Calculated properties

tetragonal Fe7Pt2Pd5 (#123) by PET-OMat-S (machine-learned potential) -> formation enthalpy -0.11 eV/atom
orthorhombic Y3NbO7 (#63) by evGW0@r2SCAN -> calculated energy gap 5.04 eV
Hf3ScBi2 (P-4m2) by r²SCAN -> ρ 11.63 g cm⁻³, average nearest-neighbor distance 3.000 Å, unit-cell edge length a 4.319 Å, c 7.643 Å, average distance from the Bi site to its 9 nearest neighbors 3.079 Å
tetragonal ZrAgGe (#129) by MACE-MPA-0 (machine-learned potential) -> C44 48.41 GPa, isotropic Poisson ratio (VRH) 0.299, longitudinal acoustic velocity (polycrystalline average) 4.963 km/s, polycrystalline transverse sound velocity 2.659 km/s, Debye temperature from elastic constants 333.4 K